{"compound": "wurtzite AlN", "system": "K-for-Al substitution, charge +1, spin 3/2, about C3v symmetry, nucleus: N with 4 Al at 1.86 to 1.90 Å, 2.77 Å from the atom with the most spin, mean of 6 alike", "method": "PBEsol on HSE06 geometries", "remark": "a state with opposed spins is lower; the ground state is unsure", "isotropic hyperfine parameter A_iso of ¹⁴N [MHz]": 0.99, "¹⁴N dipolar HFCC A_dip (A∥ = A_iso + 2A_dip) [MHz]": 1.06, "CQ(¹⁴N) [MHz]": -0.04, "Voronoi spin population of the atom [electrons]": 0.059}